DFT results

Mn2Co3Ge in Immm, No. 71; r2SCAN; calculated bandgap 0.0 eV
YRuGa3 in Pm-3m, No. 221; r2SCAN; calculated bandgap 0.0 eV